First-principles data

According to PBE0-D3(BJ)//ωB97X-D3(BJ), the gas-phase dissociative ionization e⁻ + AlPhCl2 → AlPhCl⁺ + Cl + 2 e⁻ (remark: not checked against measurements) has a thermochemical threshold energy at 0 K of 11.86 eV.

At the r2SCAN on HSE06 geometries level, a nearest-neighbor C_{Si}–P_{Si} pair in alpha-quartz silica in P3_221 (charge 0, spin 1/2, about C1 symmetry, nucleus: O with 1 C at 1.37 Å and 1 Si at 1.63 Å, 1.37 Å from the atom with the most spin) (remark: this charge is never the stable one; in a test radical the isotropic part was over 25% off the all-electron value) shows an isotropic ¹⁷O hyperfine coupling a of -24.7 MHz and an axial ¹⁷O hyperfine coupling b (A∥ = a + 2b) of -18.3 MHz.

According to r²SCAN, a nearest-neighbor C_{O}–C_{O} pair in monoclinic zirconia (charge 0, at a 4-fold site of O and a 3-fold site of O, C1 symmetry, local vibrational mode: the only one, mainly a stretch of C-C) (remark: its lab check passed, but had no case like this) has an isotope shift of the harmonic wavenumber (¹³C in place of ¹²C at both of the defect's C) of -53.6 cm-1.

According to harmonic transition-state theory on optB88-vdW//rev-vdW-DF2, the reaction CHCHCHCC* → C2H2* + CHCC* on Si-terminated NbSi2(10-12) (remark: the same calculation in rev-vdW-DF2 missed its lab check on barriers; the surface itself rearranges; the barrier may be far too high, as the path may not begin at the reactant's lowest pose) has a log10 of the backward rate constant in s⁻¹ (300 °C, per site at unit coverages) of 0.1.

At the PBE0-D3(BJ)//ωB97X-D3(BJ) level, the gas-phase dissociative ionization e⁻ + MnCl(CO)5 → Mn(CO)5⁺ + Cl + 2 e⁻ (remark: not checked against measurements) shows a thermochemical threshold energy at 0 K of 10.64 eV.

At the r2SCAN+rVV10 level, a free-standing (011) film of 8 cation layers cut from polar orthorhombic (Pca21) Hf0.5Zr0.5O2 (polar axis c, Hf and Zr in alternate planes, with 3 H2O taken up on each face per 37 Å² cell) (remark: not checked against measurements) shows a mean bond length of OH bound to 3 cations (at the polarization's positive face) of 2.26 Å, a mean Bader charge of OH bound to 3 cations (at the polarization's positive face) of -0.69 e, a mean bond length of H2O bound to 1 cation (at the polarization's positive face) of 2.25 Å and a mean Bader charge of H2O bound to 1 cation (at the polarization's positive face) of 0.00 e.

According to RPBE, C occupying an interstitial site at an asymmetric Σ = 75 grain boundary (52.2°, boundary planes (3 -4 0) and (2 -11 10)) in CsCl-type NiAl (site ranked 2 of 108 by stability with a machine-learned interatomic potential (1 = most stable), 0.81 solute atoms/nm²) (remark: not checked against measurements; may depend on the cell's size) has a segregation energy from its most stable site in bulk NiAl (negative if bound) of -1.50 eV.

According to r²SCAN, polar orthorhombic (Pca21) HfO2 with Gd on 12.5% of the cation sites, Ti on 6.25% of the cation sites and compensating vacancies on 3.12% of the O sites (stress-free, one quasi-random Hf26Gd4Ti2O62 cell, uniform polarization reversal with oxygen crossing the cation planes, through Pbcm) (remark: not checked against measurements; the polar phase is strongly distorted) has a switching barrier of 157.4 meV per formula unit, an energy of the reversed state relative to the start, with the dopants left in place of 40.8 meV per formula unit and a spontaneous polarization (half the charge switched along c) of 70.6 μC/cm².

According to transition-state theory on ωB97M(2)//PBE0-D3(BJ) with Lindemann falloff, the gas-phase reaction CH3NHCH2CH2N(CH3)CH3 → CH3N(CH3)CHCH2 + CH3NH2 (remark: the same calculation in ωB97M-V missed its lab check on main-group rates) has a log10 of the rate constant in s⁻¹ (300 °C, in 100 Pa of N2) of -11.6.

According to HSE06 on r2SCAN geometries, an In atom (bonded to 5 O at 2.09 to 2.30 Å) in amorphous indium gallium zinc oxide with an atomic ratio of In:Ga:Zn = 3:1:1 (sample 3, generated by quenching, no defect introduced) (remark: such values missed their lab check, which had only other elements; a learned potential made the glass) has a quadrupole coupling C_Q of ¹¹⁵In of 137 MHz.

According to HSE06 on r2SCAN geometries, a Zn atom (bonded to 4 O; 3.39 Å from the defect) at interstitial H (charge +1; as a hydroxyl; nearest metals Zn at 2.5 Å, Zn at 2.5 Å, Zn at 2.6 Å, Zn at 2.7 Å and Zn at 2.8 Å) in amorphous In-Zn oxide (In:Zn = 1:5) (remark: such values missed their lab check; a learned potential made the glass; includes a lasting rearrangement of the glass) has a quadrupole coupling C_Q of ⁶⁷Zn of -16.7 MHz.

According to rev-vdW-DF2, the reaction MoCp2Cl* + Al(CH3)3Cl* → Mo(CH3)Cp2Cl* + Al(CH3)2Cl* on Mo(110) (remark: this method missed its lab check; a pose with a barely broken bond is lower; close to its periodic image, so may depend on the cell's size; the barrier may be far too high, as the path may not begin at the reactant's lowest pose; only an estimate, as no saddle converged) has an activation barrier from the separately adsorbed reactants of 2.19 eV.

At the r²SCAN level, the V_O+H complex in a-InZnO with In:Zn = 1:2 (in charge state -1, with hydrogen bound to three zinc atoms (1.60, 1.73, 2.19 Å) and 2.42 Å from the nearest oxygen) (remark: a learned potential made the glass; this method's wavenumbers just missed their lab check) shows a highest harmonic wavenumber of H of 1695 cm-1 and a Bader charge of H of -0.44 e.

At the a collision-limit estimate on PBE0-D3(BJ) level, the gas-phase reaction ZnCl(OSiMe3) → ZnCl + OSiMe3 (remark: not checked against measurements) shows a log10 of an upper bound on the high-pressure rate constant in s⁻¹ (200 °C) of -26.3, a log10 of an upper bound on the high-pressure rate constant in s⁻¹ (300 °C) of -18.5 and a log10 of an upper bound on the high-pressure rate constant in s⁻¹ (400 °C) of -13.0.

At the r2SCAN+rVV10//rev-vdW-DF2 level, star-C4 adsorbed on Al-terminated Al3Ta(110) (star-C4: three bare carbon atoms around a fourth) (remark: the same calculation in rev-vdW-DF2 missed its lab check) shows a formation energy (against CH4(g) and H2(g)) of 8.27 eV.

According to optB86b-vdW, a stack of α-In2Se3-type Ga2Se3 (fourfold side down), α-In2Se3-type Ga2Se3 (fourfold side down) and α-In2Se3-type Ga2Se3 (fourfold side up) (bottom to top) in AbBcA BcCaB CbAaC stacking (sites lettered from the bottom, anions in capitals) (remark: not checked against measurements) has a lattice constant (fixed at the lone layer's) of 3.800 Å.

At the ωB97M-V//ωB97X-D3(BJ) level, the gas-phase dissociative electron attachment e⁻ + AlMe(CF3) → Al(CF3)⁻ + CH3 (remark: not checked against measurements) shows a thermochemical threshold energy at 0 K of 1.20 eV.

According to r2SCAN on r2SCAN+rVV10 geometries, one Ar atom in amorphous C96H54 (a-C:H, [H] = 36 at.%) (at the minimum-energy site of one simulation cell, centre 2.64 Å from the closest atom of the guest-free glass, closest contact Ar···H = 2.68 Å) (remark: not checked against measurements; the glass is a bond-switching model) has a solution energy (from the free gas, negative if bound) of -0.04 eV.

According to ωB97M-V without VV10//ωB97X-D3(BJ), gaseous GaH2(NiPr2) (name: (diisopropylamido)dihydridogallium) (remark: not checked against measurements) has a mean static electronic polarizability of 17.0 Å³.

At the transition-state theory on ωB97M-V//r2SCAN+rVV10 level, tricarbonyl(trimethylenemethane)ruthenium adsorbed on a full inhibitor layer of pyridine (bound by pyridine + H* → C5H6N*; 1.4 per nm²) on OH-terminated amorphous TiO2 (4.1 OH nm⁻²) (1.46 nm² surface unit cell, gas-phase pressure of 10 Pa) (remark: not checked against measurements; one patch of a glass that a learned potential made; the reference layer relaxed to a lower form; with estimated vibrations) shows a log10 of the equilibrium fractional coverage by the intact molecule, ignoring reactions (250 °C) of -6.9.

According to PBEsol ΔSCF on HSE06 geometries, a Si atom (bonded to 1 H at 1.49 Å, 1 O at 1.64 Å and 2 Si at 2.33 Å; 1.2 Å into the Si from the interface) in a stack of Si(001)–SiO2 interface (remark: atoms' shifts narrowly missed their lab check; one small model of the interface; the frozen core made Si's shifts 12% too large in test molecules) has a core-level Si 2p binding-energy shift (relative to the mean line inside the Si) of 0.87 eV, an initial-state part of the Si 2p shift (relative to the mean line inside the Si) of 0.25 eV and a final-state (screening) part of the Si 2p shift (relative to the mean line inside the Si) of 0.62 eV.

According to HISS, an O vacancy near the interface of amorphous ZrO2 on amorphous SiO2 (0.3 Å into the amorphous ZrO2 from interface 1, total charge +1, reaction: H in the O vacancy → the vacancy + H on a nearby anion) (remark: one path at one site in one model; may include a change elsewhere in the stack; not checked against measurements) has a forward barrier of 2.26 eV, a reverse barrier of 0.18 eV and a reaction energy (final less initial state) of 2.07 eV.

At the r2SCAN+rVV10 level, an isolated slab with 8 metal-atom layers built from bulk P42/nmc HfO2 in the (112) orientation (indexed with a = 3.6 Å, b = 3.6 Å, c = 5.2 Å, 1 × (3 O → 2 N) per face per 36 Å² cell) (remark: not checked against measurements; the film left that phase as it relaxed, and what it became depends on the search) shows a mean bond length in cation layer 1 (counted from the face with the higher vacuum level) of 2.049 Å, a mean bond length in cation layer 2 (counted from the face with the higher vacuum level) of 2.137 Å, a mean bond length in cation layer 3 (counted from the face with the higher vacuum level) of 2.132 Å, a mean bond length in cation layer 4 (counted from the face with the higher vacuum level) of 2.104 Å, a mean bond length in cation layer 5 (counted from the face with the higher vacuum level) of 2.104 Å and a mean bond length in cation layer 6 (counted from the face with the higher vacuum level) of 2.132 Å.

At the r2SCAN-D4//PBE0-D3(BJ) level, the gas-phase reaction [Ba(OMe)2]2 → 2 Ba(OMe)2 (remark: not checked against measurements) shows a dissociation enthalpy at 298 K of 194.7 kJ/mol.